According to ωB97X-D3(BJ), gaseous PbBr⁺ (singlet, cation of: lead monobromide) has a zero-point vibrational energy (ZPVE) of 0.017 eV and a vibrational frequency (harmonic) of 279 cm⁻¹.

According to PBEsol on HSE06 geometries, Al on the Si site (Al_Si) in sinoite (disilicon dinitride oxide) (charge +1, spin 1, about C1 symmetry, nucleus: N with 2 Si at 1.76 to 1.77 Å and 1 Al at 1.90 Å, with the most spin, mean of 2 alike) has a ¹⁴N Fermi contact hyperfine constant of 5.31 MHz, an axial part b of the ¹⁴N hyperfine interaction (A∥ = a_iso + 2b) of 10.9 MHz, a quadrupolar coupling constant CQ for nitrogen-14 of 2.06 MHz and a spin-up minus spin-down electron count in the atom's Voronoi cell of 0.478 electrons.

According to optB88-vdW//r²SCAN+rVV10, the reaction GaMe3 → GaMe2* + Me* (GaMe3 = trimethylgallium) on amorphous Al2O3 with 7.2 OH per nm² (1.11 nm² cell) (remark: not checked against measurements; one patch of a glass that a learned potential made; other bonds change too; the slab has a lower form) has a reaction energy to the adsorbed products, relative to the separated reactants of -0.63 eV.

According to LAK ΔSCF on r²SCAN geometries, a metal with a share of the trapped electrons at interstitial H (charge -1; with two electrons trapped on metals) in amorphous multicomponent oxide with In, Ga and Zn cations in a mole ratio of 3:1:2 (remark: not checked against measurements; a learned potential made the glass; most sites may ionize in a larger cell; some sites aren't minima in HSE06; some sites include a lasting rearrangement of the glass; most sites are probably less stable than at charge +1) has a site-to-site variation (1σ) in the In 3d core-level shift across the 28 sites where the atom in question is In of 0.32 eV.

According to HSE06 on r²SCAN geometries, an O atom (bonded to 3 Zn; to 4 Zn without the defect; 1.76 Å from the defect) at interstitial H (charge -1; as a hydroxyl; nearest metals Zn at 2.4 Å, Zn at 2.4 Å, Zn at 2.4 Å, Zn at 2.9 Å and Zn at 3.0 Å) in amorphous-phase InGaZnO₄ (remark: such values missed their lab check; a learned potential made the glass; metals trap two of the electrons, and in HSE06 such forms are almost never as stable as charge +1; includes a lasting rearrangement of the glass) has a ¹⁷O quadrupole coupling constant (C_Q) of 3.91 MHz.

At the transition-state theory on rev-vdW-DF2//r²SCAN+rVV10 level, the reaction O-H* + Ru(C6H6)(chd) → O-Ru(chd)(C6H6·H)* (Ru(C6H6)(chd) = (benzene)(1,3-cyclohexadiene)ruthenium) on a-SiO₂ slab with 4.1 surface OH per nm² (A = 1.45 nm², P = 10 Pa) (remark: this method missed its lab check on sticking probabilities; a lower path may exist; one patch of a glass that a learned potential made; the product can fall back, so it assumes a further step that takes 1 s; the slab has a lower form; with estimated vibrations) shows a log10 of the net rate per site in s⁻¹ at 150 °C, ignoring competing reactions of -14.7, a log10 of the net rate per site in s⁻¹ at 250 °C, ignoring competing reactions of -14.8, a log10 of the net rate per site in s⁻¹ at 350 °C, ignoring competing reactions of -14.9 and a log10 of the net rate per site in s⁻¹ at 450 °C, ignoring competing reactions of -14.9.

According to r²SCAN+rVV10, a surface Ir atom (bonded to O and 9 Ir, and to S of the adsorbate; 1.1 Å below the adsorbate-free surface's top heavy atom; one of 2 alike) beside adsorbed atomic S on Ir(111) with a quarter monolayer of O adsorbed at fcc hollows in a (2×2) pattern (areal coverage of 0.98 per square nanometer) has a length of the Ir–O bond of 2.07 Å, a shortest Ir–Ir bond length of 2.65 Å, a longest Ir–Ir bond of 2.89 Å and a surface–adsorbate Ir–S bond length of 2.30 Å.

At the HSE06-D3//r²SCAN+rVV10 level, AlMe3 adsorbed on GaN(0001), with three Cl for every four top Ga atoms (0.95 intact molecules per nm²) (remark: not checked against measurements; the slab has an unscreened polarization field; counts from the monomer, though the vapour can be largely dimers; at best metastable, as a reacted form is lower in r2SCAN+rVV10; a bond of the surface opens) shows an electronic adsorption energy ΔE_ads, exothermic negative of -1.10 eV.

At the RPBE on r²SCAN+rVV10 geometries level, a shorted capacitor of wurtzite Al0.86Sc0.14N (0001) between Ru(0001) electrodes (8 cation planes thick, ordered alloy with zigzag chains of the rarer cation, hcp Ru strained to fit the film, abrupt single-domain model) (remark: the same calculation in r2SCAN+rVV10 missed its lab check; includes any change in the interface's bonding) shows an electron barrier change ΔΦn upon polarization switching (away from the electrode minus toward it) of -0.32 eV.

According to optB88-vdW//rev-vdW-DF2, CH₃CHOH on the (110) surface of molybdenum precovered with 1.8 CH₂CHCHCH₂ species per nm² (surface cell area 1.12 nm²) (remark: the same calculation in rev-vdW-DF2 missed its lab check on clean surfaces) has an energy of formation from CH₄(g), H₂O(g) and H₂(g) of 1.15 eV and an adsorption energy penalty vs. the clean surface (positive = weaker binding) of 0.18 eV.

According to detailed balance with unit sticking on rev-vdW-DF2, CO₂ adspecies on the Al termination of RuAl(100) (remark: this method missed its lab check on binding energies) has a base-10 logarithm of the desorption rate constant in s⁻¹ at 200 °C of -0.8, a base-10 logarithm of the desorption rate constant in s⁻¹ at 300 °C of 2.3 and a base-10 logarithm of the desorption rate constant in s⁻¹ at 400 °C of 4.4.

At the ωB97X-D3(BJ) level, gaseous HfCp(NH2)3⁺ (doublet, cation of: triamido(cyclopentadienyl)hafnium) shows a minimum Hirshfeld-partitioned net spin population of an NH₂ ligand of 0.01 and a maximum spin population on an individual amido ligand from Hirshfeld analysis of 0.51.

At the rev-vdW-DF2 level, the (001) face of Rh₂Si in Pnma, orthorhombic (outer planes as cut: Rh/Si/Rh/Rh at depths of 0.0/0.3/0.9/1.7 Å, axes: 5.5 × 3.9 × 7.4 Å) (remark: not checked against measurements) shows an electron work function of 5.0 eV.

According to r²SCAN+rVV10, wurtzite-structure Al₀.₈₃Sc₀.₁₇N with 8.33% of its cation sites occupied by Ga (zero stress, one Al₃₆Sc₈Ga₄N₄₈ SQS supercell, coherent switching path through the planar layered-hexagonal structure) has a Psp (half the switching charge along c) of 124.2 μC cm⁻², a mean displacement of the anion sublattice relative to the cation sublattice of 1.144 Å and an anion effective charge Z_eff averaged over its displacement of -2.99 e.

According to ωB97M-V//r²SCAN+rVV10, H2O adsorbed on a full inhibitor layer of (dimethylamino)trimethylsilane (bound by SiMe3(NMe2) + H* → SiC3H9* + C2H7N; 3.0 per nm²) on hydroxylated monoclinic ZrO2(-111), with 4.5 bridging OH per nm² (1.33 nm² cell) (remark: r2SCAN+rVV10 missed its lab check on layers' densities and losses) has a molecular adsorption energy, E(surface + molecule) − E(surface) − E(molecule) of -0.92 eV.

According to DFT (PBEsol), the Σ25 (430)[001] symmetric tilt grain boundary in diamond-cubic Si (remark: not checked against measurements; may depend on the cell's size) has an interfacial energy of the grain boundary of 0.576 J/m^2.

At the DFT (r2SCAN) level, HfO₂ (hafnium oxide) in P2₁/c, monoclinic (monoclinic baddeleyite phase, a < b < c, β = 100°, [10-1] tension, all other stress components relaxed) shows a separation of the hafnium–oxygen neighbours most extended by the load at 0% applied tensile strain of 2.163 Å, a separation of the hafnium–oxygen neighbours most extended by the load at 1% applied tensile strain of 2.166 Å, a separation of the hafnium–oxygen neighbours most extended by the load at 2.5% applied tensile strain of 2.173 Å, a separation of the hafnium–oxygen neighbours most extended by the load at 5% applied tensile strain of 2.194 Å, a separation of the hafnium–oxygen neighbours most extended by the load at 7.5% applied tensile strain of 2.227 Å and a separation of the hafnium–oxygen neighbours most extended by the load at 8.8% applied tensile strain of 2.256 Å.

According to r²SCAN on HSE06 geometries, the Ge vacancy (V_Ge) in rutile germanium dioxide in P4₂/mnm, tetragonal (charge -2, spin 1, about Ci symmetry, nucleus: O with 3 Ge at 1.88 to 1.93 Å, 2.48 Å from the atom with the most spin, mean of 2 alike) (remark: in a test radical the isotropic part was over 25% off the all-electron value) has a Fermi contact hyperfine coupling a_iso of ¹⁷O of -8.95 MHz and an anisotropic ¹⁷O hyperfine coupling constant b (A∥ = a + 2b) of -7.69 MHz.

According to ωB97M-V/SMD//B3LYP-D4 with no outer waters, the aqueous conversion of [Ga(C2H8N2)2(H2O)2]³⁺ (octahedral, singlet, ligand bound by 4 amine N) to [Ga(C2H8N2)(C2H9N2)(OH)(H2O)2]³⁺ (octahedral, singlet, ligand bound by 3 amine N, protonated at amine N) (balanced by liquid water; ligand, in any protonation state: ethylenediamine) (remark: not checked against measurements) has a ΔG⦵ at 25 °C of 18.6 kJ/mol.

According to ωB97M-V//PBE0-D3(BJ), the gas-phase reaction Be(NEt2)2 → BeH(NEt2) + EtN=CHMe (remark: not checked against measurements; the saddle lies below the separated products) has a ΔH‡ (298 K), one step of 159.8 kJ/mol, an activation Gibbs energy ΔG‡ at 298 K and 1 bar for a single step of 164 kJ/mol, an activation Gibbs energy ΔG‡ at 500 K and 1 bar for a single step of 166 kJ/mol and an activation Gibbs energy ΔG‡ at 700 K and 1 bar for a single step of 167 kJ/mol.

According to r²SCAN+rVV10 with PBEsol's Born charges and ε∞, the 8-formula-unit perovskite BaTiO₃ cell containing 2 Y in place of Ba and 1 vacant Ba site (lowest arrangement found, stress-free, space group P4mm, pseudocubic axes a ≤ b ≤ c, single domain at 0 K and fixed strain) (remark: this method missed its lab check; functionals give different forms of the perovskite cell; the cell is polar, so this may be a frozen ferroelectric's response) has an εr along b between E = −1 and +1 MV/cm of 52.3, a change in polarization along b on applying 1 MV/cm of 4.54 μC cm⁻² and an energy storage density at 1 MV/cm along b of 2.27 J/cm³.

According to r²SCAN+rVV10, polar orthorhombic (Pca21) HfO2 with Al on 12.5% of the cation sites and compensating vacancies on 3.12% of the O sites, with the dopants filling adjacent cation planes in turn, normal to the polar phase's b axis (stress-free, Hf28Al4O62 cell) (remark: not checked against measurements) has a BH of 202 GPa and a modulus of rigidity (Hill average) of 104 GPa.

According to a collision-limit estimate on ωB97M-V//PBE0-D3(BJ), the gas-phase reaction WO2Et2 → WO2Et + Et (remark: not checked against measurements) has a log10 of the upper limit to the high-pressure-limit rate constant (s⁻¹) at 200 °C of -14.5, a log10 of the upper limit to the high-pressure-limit rate constant (s⁻¹) at 300 °C of -8.6 and a log10 of the upper limit to the high-pressure-limit rate constant (s⁻¹) at 400 °C of -4.4.

According to DFT (r2SCAN), an a-Al₂O₃ overlayer on an a-InGaZn₄O₇ underlayer (interface number 2) (remark: one small model of the interface; the same calculation in HSE06 missed its lab check) has a height of the valence band edge of amorphous InGaZn₄O₇ above that of amorphous Al₂O₃ of 0.14 eV and a conduction-band discontinuity ΔEc, amorphous Al₂O₃ minus amorphous InGaZn₄O₇ of 2.91 eV.

According to hybrid DFT (HSE06), Ag on the Si site (Ag_Si) in 4H-silicon carbide in P6₃mc, hexagonal (Wyckoff 2b, 4 × C at ⟨d⟩ = 1.89 Å, all Δμ = 0 relative to the elements) (remark: not checked against measurements) has an energy of formation for net charge -3 with the electron chemical potential at the VBM of 13.22 eV.

According to DFT (PBEsol), the (334)[1-10] symmetric tilt GB in C11b-structured WSi₂ (remark: not checked against measurements) has an interfacial energy of the grain boundary of 2.135 J/m^2.

According to DFT (r2SCAN), a Zn atom (bonded to 4 O at 1.90 to 2.12 Å) in indium zinc oxide (amorphous, 1 In per 3 Zn) (defect-free quenched configuration #4) (remark: such values missed their lab check; a learned potential made the glass) has a ⁶⁷Zn C_Q of 24.1 MHz and an electric field gradient asymmetry parameter of 0.82.

According to harmonic transition-state theory on RPBE//rev-vdW-DF2, the reaction CH3CH2OH* → CH3CHOH* + H* on Ru(0001) precovered with 1.3 PhEt per nm² (1.59 nm² cell, PhEt: ethylbenzene) has a log10 of the site-normalized backward rate constant in s⁻¹ at unit coverages, 300 °C of 3.7.

At the a collision-limit estimate on ωB97M-V//PBE0-D3(BJ) level, the gas-phase reaction MoO2Cl2 → MoOCl2 + O (remark: not checked against measurements; unsure, as CCSD(T) disagrees) shows a log10 of the upper limit to the high-pressure-limit rate constant (s⁻¹) at 200 °C of -43.7, a log10 of the upper limit to the high-pressure-limit rate constant (s⁻¹) at 300 °C of -32.9 and a log10 of the upper limit to the high-pressure-limit rate constant (s⁻¹) at 400 °C of -25.3.

At the a collision-limit estimate on CCSD(T)//PBE0-D3(BJ) level, the gas-phase reaction InH2(nPr) → InH2 + nPr (remark: not checked against measurements) shows a log10 of the upper limit to the high-pressure-limit rate constant (s⁻¹) at 200 °C of -9.6, a log10 of the upper limit to the high-pressure-limit rate constant (s⁻¹) at 300 °C of -4.7 and a log10 of the upper limit to the high-pressure-limit rate constant (s⁻¹) at 400 °C of -1.3.

At the PW6B95-D3(BJ)//ωB97X-D3(BJ) level, the product complex of the gas-phase reaction Ru(C2H5)Cp(CO)2 + SiH(OSiH3)3 → RuHCp(CO)2 + Si(OSiH3)3(CH2CH3) (singlet; second reactant: a molecular model of a hydride; surface modeled: silica) (remark: not checked against measurements) shows a 298 K enthalpy referenced to the isolated reactants of -104.1 kJ/mol.

At the transition-state theory with Eckart tunneling on PBE0-D3(BJ)//ωB97X-D3(BJ) level, the gas-phase abstraction Ru(C2H5)Cp(CO)2 + CH3 → Ru(C2H4)Cp(CO)2 + CH4 (remark: not checked against measurements) shows a common logarithm of the high-pressure limiting rate coefficient in cm³ molecule⁻¹ s⁻¹ at 100 °C of -16.2, a common logarithm of the high-pressure limiting rate coefficient in cm³ molecule⁻¹ s⁻¹ at 200 °C of -15.7, a common logarithm of the high-pressure limiting rate coefficient in cm³ molecule⁻¹ s⁻¹ at 300 °C of -15.3 and a common logarithm of the high-pressure limiting rate coefficient in cm³ molecule⁻¹ s⁻¹ at 400 °C of -14.9.